Calculated properties

Calculations on the tungsten chromium boride WCrB (Immm) with r2SCAN meta-GGA yield a DOS within ~0.2 eV of EF of 0.468 states/eV per atom.
With optB88-vdW, we obtain for Co2Sn3 (P63/mmc) a DOS within ~0.2 eV of EF of 0.749 states/eV per atom.
With DFT (PBEsol), we obtain for a film with its surfaces parallel to the (110) planes of Gd-Hg compound GdHg (about 13 Å thick, with Mn for the outermost Gd) a DOS within ~0.2 eV of EF of 1.028 states/eV per atom, a spin polarisation near the Fermi level of -10.87 % and a largest local spin magnetic moment μ_spin of 7.095 Bohr magnetons.
Calculations on a (110) slab of niobium sulfide Nb5S2 (I4/mmm) (4.7 Å film) with DFT (PBEsol) yield a DOS within ~0.2 eV of EF of 1.112 states/eV per atom.